First-principles data

compound  case  method  remark  result
monoclinic HfO2(010) between TiN(001) electrodes with 3.7 more O per nm²  Ti atom (bonded to 1 O at 1.95 Å, 4 N at 2.04 to 2.26 Å and 1 C at 2.08 Å; bonded to the added C; in the electrode's outer plane) at C on N's site (in the electrode's outer plane) in a stack  r2SCAN ΔSCF  atoms' shifts narrowly missed their lab check; one small model of the interface  Ti 2p3/2 core-level binding energy referenced to EF and calibrated against one experimental peak 455.77 eV; ΔEB(Ti 2p) relative to the electrode-interior average without the defect 0.81 eV
the reaction HCOOH* → HCOO* + H* on Mo(110) precovered with 10.7 F per nm²  1.12 nm² cell  optB88-vdW//rev-vdW-DF2  not checked against measurements; the layer rearranges into a higher form than its reference, and a lower one may exist; the layer has a lower arrangement that the search missed  reaction energy with each species adsorbed separately -1.00 eV